DFT results

## ferroelectric LiO3Ta (R3c), La substitutional on Ta (LaTa), Δμi = 0 for all elements, relative to the elemental phases
rev-vdW-DF2 with HSE06 band edges results
remark: not converged with the cell's size; not checked against measurements
E_form (EF at midgap): 2.77 eV
defect charge state q (EF at midgap): -2 e

## perovskite SrTiO3 with 1 Ba for Sr in 4 formula units, (111) film clamped to the lattice of SrRuO3, space group Pm, pseudocubic axes a ≤ b ≤ c
PBEsol results
remark: not checked against measurements; functionals disagree on how polar it is; for one orientation of the dopants; omits the quantum motion that keeps real SrTiO3 non-polar; includes local shifts around the defects
mean polar displacement Δ_Ti along a: 0.053 Å
average polar displacement of Ti along b: 0.062 Å
mean polar displacement Δ_Ti along c: 0.062 Å

## amorphous In-Ga-Zn oxide (In:Ga:Zn = 1:1:4), nearest metal to an H on metal at interstitial H (charge -1)
LAK on r²SCAN geometries results
remark: such values missed their lab check; a learned potential made the glass; some sites include a lasting rearrangement of the glass; most sites probably have a lower form
absolute ⁶⁷Zn C_Q (mean of 10 sites where that metal is Zn): 21.1 MHz
smallest absolute ⁶⁷Zn quadrupole coupling constant C_Q among 10 sites occupied by Zn: 9.6 MHz
largest absolute ⁶⁷Zn quadrupole coupling constant C_Q among 10 sites occupied by Zn: 36.7 MHz
1σ scatter of absolute ⁶⁷Zn C_Q values over 10 sites occupied by Zn: 8.6 MHz
magnitude of the ⁷¹Ga quadrupole coupling constant C_Q, averaged over 4 sites where the metal is Ga: 23.9 MHz
smallest magnitude of the ⁷¹Ga quadrupole coupling constant C_Q over 4 sites where the metal is Ga: 20.5 MHz

## orthorhombic NiSi (Pnma), randomly placed B atoms on Si sites, concentration 6% on the silicon sublattice, 3.1 per 100 sites overall
r²SCAN on PBEsol geometries results
approx. Ni share of PDOS(EF): 80 %
approx. Si share of PDOS(EF): 18 %
approx. B share of PDOS(EF): 1 %